Calculated properties

hydroxyl-terminated hexagonal La2O3(0001) with a surface OH density of 10.0 nm⁻², band of the O-H stretch of OH bonded to three La (7 modes per cell), 1.2 nm² cell by r²SCAN+rVV10 (remark: such values missed their lab check in r2SCAN+rVV10; one of several forms of this termination) → harmonic wavenumber (intensity-weighted mean) 3795 cm-1, anharmonic wavenumber (Morse estimate) 3607 cm-1, harmonic wavenumber with D in place of H 2762 cm-1